crystal	case	method	remark	isotropic ¹⁷⁷Hf hyperfine coupling a [MHz]	axial ¹⁷⁷Hf hyperfine coupling b (A∥ = a + 2b) [MHz]
monoclinic HfO<sub>2</sub>	nearest-neighbor H<sub>i</sub>–N<sub>i</sub> pair, charge +1, spin 1/2, about C1 symmetry, nucleus: Hf with 7 O at 2.03 to 2.30 Å and 1 N at 2.86 Å, 2.86 Å from the atom with the most spin	PBEsol on HSE06 geometries	this charge is never the stable one; the isotropic part lacks core polarization	19.0	1.84